## amorphous InGaZnO4 of low density (4.75 g/cm³), O atom (bonded to 1 In and 2 Ga; 3.76 Å from the defect) at interstitial H (charge +1; as a hydroxyl; nearest metals In at 2.5 Å, In at 2.5 Å, Zn at 2.6 Å, In at 2.7 Å and In at 2.7 Å)
HSE06 on r2SCAN geometries results
remark: such values missed their lab check; a learned potential made the glass
¹⁷O C_Q: 5.59 MHz